DFT results

Crystal; Case; Functional; Remark; Mo-Mo bond length (min) [Å]; d_max(Mo–Mo) [Å]; Shortest Mo(surface)–N(adsorbate) bond length [Å]; Mo-N bond length to adsorbate (max) [Å]
pristine molybdenum (110) substrate; "surface Mo atom (bonded to 10 Mo, and to 2 N of the adsorbate; level with the adsorbate-free surface's top heavy atom; one of 2 alike) beside reacted N2O (split into N2 (on Mo) and O (on Mo)), surface concentration Γ = 0.89 nm⁻²"; r2SCAN+rVV10; other products may be lower; 2.65; 3.22; 2.18; 2.22